Ti2VB2 (space group Immm); r²SCAN; Im ε_inter at ħω = 0.5 eV: 56; Im ε_inter at ħω = 0.75 eV: 53; Im ε_inter at ħω = 1 eV: 35; Im ε_inter at ħω = 1.25 eV: 25; Im ε_inter at ħω = 1.5 eV: 21; Im ε_inter at ħω = 2 eV: 20
Ba2Co(BO3)2 (space group C2/m); r2SCAN+U; atomic volume: 12.6 Å³/atom
BaMoO₆U (space group #15); r2SCAN+U; average net Bader charge per Ba atom: 1.70 e; average net Bader charge per U atom: 2.96 e; average net Bader charge per Mo atom: 2.33 e; average net Bader charge per O atom: -1.17 e
BaO₆SbTa (space group #163); r²SCAN; V_zz at the Ba nucleus: -6.09 ×10²¹ V/m²; asymmetry parameter of the electric field gradient at Ba: 0.00; Ba NQCC (absolute value): 34.8 MHz; highest ν_NQR(Ba): 17.4 MHz; V_zz at the Ta nucleus: 6.71 ×10²¹ V/m²; asymmetry parameter of the electric field gradient at Ta: 0.00